DFT results

According to PBE0-D3(BJ)//ωB97X-D3(BJ), the gas-phase dissociation Si(OMe)4 → Si(OMe)3 + OCH3 (remark: not checked against measurements) has a bond dissociation energy at 0 K of 5.01 eV.

According to LAK ΔSCF on r²SCAN geometries, an O atom (neighbours Zn at 1.97 Å (which has 4 O), Zn at 2.00 Å (4 O), In at 2.08 Å (5 O), In at 2.37 Å (5 O); 2.54 Å from the defect) at an O vacancy holding two H (charge 0; as two H on metals; the missing O was bonded to 3 In and 1 Zn; nearest metals In at 2.1 Å, Zn at 2.1 Å, In at 2.2 Å, In at 2.6 Å and Zn at 2.9 Å) in a-In-Zn-O (cation ratio In:Zn = 1:3) (remark: not checked against measurements; a learned potential made the glass) has a core-level O 1s binding-energy shift (relative to its element's mean in the defect-free film) of 0.03 eV.

At the GGA-PBEsol level, (Ca, Ta) co-doped anatase TiO₂ (1 Ca_Ti + 2 Ta_Ti in 8 f.u.) (lowest-energy arrangement identified, zero stress, space group P1, ideal anatase setting with a ≤ b, monodomain, clamped (constant-strain) response at 0 K) (remark: the same calculation in r2SCAN+rVV10 missed its lab check; the cell is polar, so this may be a frozen ferroelectric's response) shows a lowest principal static permittivity of 21.1, a middle principal static permittivity of 39.7 and a highest principal static permittivity of 56.6.

At the DFT-LDA level, polar orthorhombic (Pca21) Hf₀.₅Zr₀.₅O₂ with La on 12.5% of the cation sites and F on 6.25% of the anion sites (fully relaxed, single Hf₁₄Zr₁₄La₄O₆₀F₄ SQS) (remark: not checked against measurements) shows a lattice constant a of 5.265 Å, a lattice constant b of 5.077 Å and a lattice constant c of 5.121 Å.